Simulation summary

the reaction Al(N(CH3)2)3* + TiBr4* → Al(N(CH3)2)3Br* + TiBr3* on Al-terminated γ-TiAl(110)
functional: harmonic transition-state theory on r2SCAN+rVV10//rev-vdW-DF2
remark: the same calculation in rev-vdW-DF2 missed its lab check on barriers; the energy of spin polarization is rev-vdW-DF2's; the program warned about an electronic state; the slab's lower magnetic state isn't used
log10 of the forward rate constant in s⁻¹ (200 °C, per site at unit coverages): 1.8
log10 of the forward rate constant in s⁻¹ (300 °C, per site at unit coverages): 3.8
log10 of the forward rate constant in s⁻¹ (400 °C, per site at unit coverages): 5.2
log10 of the backward rate constant in s⁻¹ (300 °C, per site at unit coverages): 7.4

the reaction NO* → N* + O* on Si-terminated Mo5Si3(110)
functional: harmonic transition-state theory on RPBE//rev-vdW-DF2
log10 of the forward rate constant in s⁻¹ (200 °C): 10.3
log10 of the forward rate constant in s⁻¹ (300 °C): 10.9
log10 of the forward rate constant in s⁻¹ (400 °C): 11.3
log10 of the backward rate constant in s⁻¹ (300 °C, per site at unit coverages): -11.9

surface reaction CH3CH2CH2CH3_ads → CH3CH2CH2CH2_ads + H_ads on single-crystal Ru(10-11)
functional: harmonic transition-state theory on rev-vdW-DF2
remark: this method missed its lab check on barriers
log10 of the forward rate constant in s⁻¹ (200 °C): 7.7
log10 of the forward rate constant in s⁻¹ (300 °C): 8.5
log10 of the forward rate constant in s⁻¹ (400 °C): 9.0
log10 of the backward rate constant in s⁻¹ (300 °C, per site at unit coverages): 3.8
log10 of the reaction probability per collision from the gas (300 °C): -2.2

HCOO* dissociation to CO2* + H* on F/Ir(111) with 13.6 F atoms/nm², simulation cell of 1.03 nm² in the surface plane
functional: harmonic transition-state theory on RPBE//rev-vdW-DF2
remark: the barrier may be too high, as the path starts above the reactants' lowest state; the saddle is mainly another motion than the bond's breaking
log10 of the forward rate constant in s⁻¹ (200 °C): -2.3
log10 of the forward rate constant in s⁻¹ (300 °C): 0.6
log10 of the forward rate constant in s⁻¹ (400 °C): 2.7
log10 of the backward rate constant in s⁻¹ (300 °C, per site at unit coverages): -1.7

surface reaction CH3CCHC(CH2)O_ads → CH2CCHC(CH2)O_ads + H_ads on single-crystal Mo(110)
functional: harmonic transition-state theory on optB88-vdW//rev-vdW-DF2
remark: the same calculation in rev-vdW-DF2 missed its lab check on barriers
log10 of the forward rate constant in s⁻¹ (200 °C): 8.3
log10 of the forward rate constant in s⁻¹ (300 °C): 9.1
log10 of the forward rate constant in s⁻¹ (400 °C): 9.7
log10 of the backward rate constant in s⁻¹ (300 °C, per site at unit coverages): 6.6

CH2CHCO* + O* → CHCHCO* + OH* on Rh(111)
functional: harmonic transition-state theory on RPBE//rev-vdW-DF2
log10 of the forward rate constant in s⁻¹ (200 °C, per site at unit coverages): -1.3
log10 of the forward rate constant in s⁻¹ (300 °C, per site at unit coverages): 1.3
log10 of the forward rate constant in s⁻¹ (400 °C, per site at unit coverages): 3.1
log10 of the backward rate constant in s⁻¹ (300 °C, per site at unit coverages): 4.1

reaction Cu(hfac)2* → Cu(hfac)* + hfac* on Al-terminated θ-CuAl2(001) precovered with 15.9 Al per nm², 1.83 nm² cell, hfac: hexafluoroacetylacetonate
functional: harmonic transition-state theory on rev-vdW-DF2
remark: this method missed its lab check on clean surfaces' barriers; it may split as it lands; may be too fast, as any rise to the separated fragments isn't counted
log10 of the forward rate constant in s⁻¹ (200 °C): 11.5
log10 of the forward rate constant in s⁻¹ (300 °C): 11.6
log10 of the forward rate constant in s⁻¹ (400 °C): 11.7

decomposition SiH3I* → SiH3* + I* over Si-terminated PtSi(011), indexed with b < a < c
functional: harmonic transition-state theory on rev-vdW-DF2
remark: this method missed its lab check on barriers
log10 of the forward rate constant in s⁻¹ (200 °C): 11.0
log10 of the forward rate constant in s⁻¹ (300 °C): 11.2
log10 of the forward rate constant in s⁻¹ (400 °C): 11.3
log10 of the backward rate constant in s⁻¹ (300 °C, per site at unit coverages): -0.6
log10 of the reaction probability per collision from the gas (300 °C): -0.6

the reaction MoO(OH)N* → MoO2N* + H* on Mo/N-terminated β-Mo2N(001)
functional: harmonic transition-state theory on r2SCAN+rVV10//rev-vdW-DF2
remark: the same calculation in rev-vdW-DF2 missed its lab check on barriers
log10 of the forward rate constant in s⁻¹ (200 °C): 0.7
log10 of the forward rate constant in s⁻¹ (300 °C): 2.7
log10 of the forward rate constant in s⁻¹ (400 °C): 4.0
log10 of the backward rate constant in s⁻¹ (300 °C, per site at unit coverages): -1.4

SiCl2F* dissociation into SiCl2* and F* on the Si-terminated C49-TiSi2(021) surface (a < c < b)
functional: harmonic transition-state theory on r2SCAN+rVV10//rev-vdW-DF2
remark: the same calculation in rev-vdW-DF2 missed its lab check on barriers
log10 of the forward rate constant in s⁻¹ (200 °C): 2.7
log10 of the forward rate constant in s⁻¹ (300 °C): 4.4
log10 of the forward rate constant in s⁻¹ (400 °C): 5.7
log10 of the backward rate constant in s⁻¹ (300 °C, per site at unit coverages): 3.9

CHC(ads) → CH(ads) + C(ads) on mixed-terminated (N/Ti) TiN(100)
functional: harmonic transition-state theory on optB88-vdW//rev-vdW-DF2
remark: the same calculation in rev-vdW-DF2 missed its lab check on barriers
log10 of the forward rate constant in s⁻¹ (200 °C): -10.7
log10 of the forward rate constant in s⁻¹ (300 °C): -6.8
log10 of the forward rate constant in s⁻¹ (400 °C): -4.1
log10 of the backward rate constant in s⁻¹ (300 °C, per site at unit coverages): 9.2

the reaction CH3N* → CH2N* + H* on Cu(111)
functional: harmonic transition-state theory on r2SCAN+rVV10//rev-vdW-DF2
remark: the same calculation in rev-vdW-DF2 missed its lab check on barriers
log10 of the forward rate constant in s⁻¹ (200 °C): 3.7
log10 of the forward rate constant in s⁻¹ (300 °C): 5.3
log10 of the forward rate constant in s⁻¹ (400 °C): 6.5
log10 of the backward rate constant in s⁻¹ (300 °C, per site at unit coverages): 5.6

the reaction SiClF2* → SiClF* + F* on Ni/Si-terminated NiSi(010) (axes b < a < c)
functional: harmonic transition-state theory on RPBE//rev-vdW-DF2
log10 of the forward rate constant in s⁻¹ (200 °C): 8.3
log10 of the forward rate constant in s⁻¹ (300 °C): 9.1
log10 of the forward rate constant in s⁻¹ (400 °C): 9.7
log10 of the backward rate constant in s⁻¹ (300 °C, per site at unit coverages): 5.4

the reaction PH3* → PH2* + H* on Ni-terminated δ-Ni2Si(100) (axes b < a < c)
functional: harmonic transition-state theory on RPBE//rev-vdW-DF2
log10 of the forward rate constant in s⁻¹ (200 °C): 10.1
log10 of the forward rate constant in s⁻¹ (300 °C): 10.5
log10 of the forward rate constant in s⁻¹ (400 °C): 10.7
log10 of the backward rate constant in s⁻¹ (300 °C, per site at unit coverages): 8.5
log10 of the reaction probability per collision from the gas (300 °C): 0.0

surface step RuO(OH)(ads) → RuO2(ads) + H(ads) on CsCl-structured RuSi(110) with mixed Ru/Si termination
functional: harmonic transition-state theory on optB88-vdW//rev-vdW-DF2
remark: the same calculation in rev-vdW-DF2 missed its lab check on barriers
log10 of the forward rate constant in s⁻¹ (200 °C): 2.9
log10 of the forward rate constant in s⁻¹ (300 °C): 4.7
log10 of the forward rate constant in s⁻¹ (400 °C): 5.9

CHCHCCCHCH dissociation into CHCHCCCH and CH on the Si-terminated (011) surface of IrSi (lattice axes b < a < c)
functional: harmonic transition-state theory on optB88-vdW//rev-vdW-DF2
remark: the same calculation in rev-vdW-DF2 missed its lab check on barriers
log10 of the forward rate constant in s⁻¹ (200 °C): -7.8
log10 of the forward rate constant in s⁻¹ (300 °C): -4.1
log10 of the forward rate constant in s⁻¹ (400 °C): -1.6
log10 of the backward rate constant in s⁻¹ (300 °C, per site at unit coverages): 6.3

Al(CH3CH(CH2)CH3)2(acac)* → Al(CH3CH(CH2)CH3)(acac)* + CH3CH(CH2)CH3* on the Al/Ir-terminated IrAl(110) surface, acac: acetylacetonate
functional: harmonic transition-state theory on RPBE//rev-vdW-DF2
remark: DFT didn't follow the whole path; the reactant is unbound in this method, so this means little
log10 of the forward rate constant in s⁻¹ (200 °C): 4.0
log10 of the forward rate constant in s⁻¹ (300 °C): 5.4
log10 of the forward rate constant in s⁻¹ (400 °C): 6.3

the reaction AlH3Cl* → AlH2Cl* + H* on Al/Co-terminated CoAl(110)
functional: harmonic transition-state theory on rev-vdW-DF2
remark: this method missed its lab check on barriers; the barrier may be too low, as DFT didn't follow the whole path
log10 of the forward rate constant in s⁻¹ (200 °C): 13.0
log10 of the forward rate constant in s⁻¹ (300 °C): 13.1
log10 of the forward rate constant in s⁻¹ (400 °C): 13.1
log10 of the backward rate constant in s⁻¹ (300 °C, per site at unit coverages): 4.7